TASK gives interstitial O near the interface of SiO2 on the polar faces of GaN (5.1 Å into the GaN from interface 2, the N face, (000-1), of GaN against SiO2, bonded to 4 Ga at charge +2, bonded to 3 Ga at charge -2) (remark: one site in one model; the same calculation in HSE06 missed its lab check) a (0/-2) charge transition level above the VBM of GaN of 2.27 eV. TASK gives V_Ga near the interface of Al2SiO5 with the (0001) face of GaN (6.1 Å into the GaN from interface 1 (Ga-face (0001) GaN against Al2SiO5), site bonded to 4 N) (remark: one site in one model; the defect moves or rebonds away from this site; the same calculation in HSE06 missed its lab check) a (+2/0) charge transition level above the VBM of GaN of 0.33 eV. TASK predicts that Ga substituting for Al near the interface of Al2O3 on GaN(0001) (interface 2 between GaN (N face, (000-1)) and amorphous Al2O3, 1.1 Å into the Al2O3, mixed site with 1 N and 4 O neighbours) (remark: one site in one model; one charge is only metastable; the same calculation in HSE06 missed its lab check) has a (+1/0) charge transition level above the VBM of GaN of -0.60 eV. TASK predicts that interstitial H near the pseudomorphic Al0.5Ga0.5N/GaN(0001) interface (2.6 Å into the Al0.5Ga0.5N from interface 2, the N face, (000-1), of GaN against Al0.5Ga0.5N, bonded to 1 Ga + 1 N at charge +1, bonded to 1 Al + 2 Ga at charge -1) (remark: one site in one model; a metastable level in HSE06; the same calculation in HSE06 missed its lab check) has a (0/-1) charge transition level above the VBM of GaN of 1.25 eV. HSE06 gives a nitrogen dangling bond with three Ga neighbours plus an added F atom, near the interface of Si3N4 grown on the polar faces of GaN (depth 1.1 Å in the GaN, N-polar (000-1) face against Si3N4, interface 2) (remark: one site in one model; a lower structure may be missing; the passivant doesn't stay bonded at the defect; the defect moves or rebonds away from this site; its depth differs with its charge; this method missed its lab check) a (-1/-2) charge transition level above the VBM of GaN of 1.71 eV. HISS predicts that (V_O + H) near the interface of GaN(0001) with overlying HfO2 (interface 1 between GaN (Ga face, (0001)) and amorphous HfO2, 0.8 Å into the HfO2) (remark: one site in one model; a metastable level in HSE06; the passivant doesn't stay bonded at the defect; includes a wider rearrangement of the stack; the same calculation in HSE06 missed its lab check) has a (+3/+2) charge transition level above the VBM of GaN of 2.38 eV and a (+2/+1) charge transition level above the VBM of GaN of 1.29 eV.